Ca2S4Si in Fddd, orthorhombic | r²SCAN | electron effective mass along b: 0.35 mₑ | conduction-band effective mass along c: 0.99 mₑ | electron effective mass me* along the a direction: 2.4 mₑ
F6Ga2Zr in C2/m, monoclinic | r²SCAN+rVV10 | effective mass of holes in the a direction: 0.34 mₑ | hole effective mass along the b axis: 0.74 mₑ
Rb2ZnBr4 in Pnma | r²SCAN+rVV10 | hole effective mass along the b axis: 0.45 mₑ | effective mass of holes in the a direction: 8.0 mₑ | effective hole mass along the crystallographic c axis: 9.0 mₑ
Eu11Sb12Zn6 in C2/m, monoclinic | r²SCAN+rVV10 | Eu spin moment magnitude (with SOC): 6.81 μ_B | total spin moment M_spin with spin–orbit coupling (SOC): 76.60 μB per formula unit
Ag4AlCa2Zn3 in P-4m2, tetragonal | r²SCAN | N_3d(EF) of Ca in states/(eV·Ca atom): 0.62 | N_4d(EF) of Ag in states/(eV·Ag atom): 0.050 | N_3d(EF) of Zn in states/(eV·Zn atom): 0.007 | N_3p(EF) of Al in states/(eV·Al atom): 0.80
Y2Au2Zn3 in C2/m | r²SCAN | stiffness coefficient c44: 50.9 GPa | stiffness coefficient c55: 23.7 GPa | stiffness coefficient c66: 41.0 GPa | stiffness coefficient c15: 4.9 GPa | stiffness coefficient c25: -8.3 GPa | stiffness coefficient c35: -5.9 GPa
CoFeV6 in Pm-3, cubic | r²SCAN | V/N: 12.4 Å^3/atom
Y5GaSe5 in C2/m | r²SCAN+rVV10 | V/N: 26.3 Å^3/atom
KLiZrCl6 in P-31c | r²SCAN+rVV10 shifted to the HSE06 gap | direct absorption onset at α = 1 μm⁻¹: 5.16 eV | theoretical offset of the absorption onset above the band gap: 0.01 eV | direct absorption onset at α = 10 μm⁻¹: 5.21 eV | coefficient of direct absorption for 589 nm light: 0.00 per μm | maximum theoretical PV efficiency for a 0.5-micrometer-thick absorber (direct absorption only): 0.0 %
Ag2La2Sn in Immm, orthorhombic | r²SCAN | reflectance at 450 nm: 50 % | reflectance at 550 nm: 50 % | reflectance at 633 nm: 52 % | reflectance at 650 nm: 53 %
F6HgIn in P-1, triclinic | r²SCAN | conduction-band effective mass at 13° to the b direction: 12 mₑ | effective electron mass at 20° to the ab-plane normal: 22 mₑ
skutterudite EuFe4P12 | r²SCAN | N_5d(EF) of Eu in states/(eV·Eu atom): 0.054 | N_4f(EF) of Eu in states/(eV·Eu atom): 0.46 | N_3d(EF) of Fe in states/(eV·Fe atom): 0.56 | N_3p(EF) of P in states/(eV·P atom): 0.072
In8PdY2 in P4/mmm, tetragonal | r²SCAN (remark: metallic, and in good metals electrons carry most of the heat) | B/G ratio: 2.23 | longitudinal wave velocity: 3.74 km/s | vt: 1.98 km/s | vm: 2.21 km/s | Debye temperature: 229 K | minimum lattice thermal conductivity: 0.52 W m-1 K-1
MgNiO6Y2 in R-3, rhombohedral | r²SCAN+U | theoretical lowest direct bandgap: 2.33 eV
InPtZr in P-62c, hexagonal | r²SCAN | EFG Vzz (Zr): 5.24 ×10²¹ V/m² | Zr quadrupolar asymmetry parameter ηQ: 0.78 | absolute value of eQV_zz/h at the zirconium nucleus: 22.3 MHz | maximum zirconium nuclear quadrupole resonance (NQR) frequency: 6.12 MHz | EFG Vzz (In): 6.58 ×10²¹ V/m² | In quadrupolar asymmetry parameter ηQ: 0.50
La6O12Te in R-3, rhombohedral | GW (G0W0 from r²SCAN) | theoretical lowest direct bandgap: 5.38 eV | QP renormalization factor Z_VBM: 0.77 | quasiparticle weight at the conduction band minimum: 0.81 | theoretical Eg^SOC: 5.18 eV | theoretical smallest same-k valence-to-conduction gap with SOC: 5.38 eV